TiO<sub>2</sub> (titanium(IV) oxide) [P6<sub>4</sub>22, No. 181], (0001)-plane biaxial strain: -3%, cell clamped out of plane / DFT-PBEsol / average electron effective mass 1.21 m0 [measured: unstrained TiO2 (anatase, I41/amd): electron mass = 1 m_e (single crystal)]
ZnS (zinc(II) sulfide) [P6<sub>3</sub>mc, No. 186], shear strain of +1.12% between the [1-100] and [0001] directions / DFT-PBE / average electron effective mass 0.17 m0 [measured: unstrained ZnS (phase not stated): electron mass = 0.28 m_e (at Γ)]